Computed values

RuRh₂Ag (P4/mmm) by GGA-PBEsol → formation enthalpy 0.1 eV atom⁻¹
CaLi₂Zn₂ (I4/mmm), on the lattice of CaCu2Zn2 by PET-OMat-S (machine-learned potential) → lowest optical phonon frequency at Γ (imaginary shown as negative) 56.67 cm⁻¹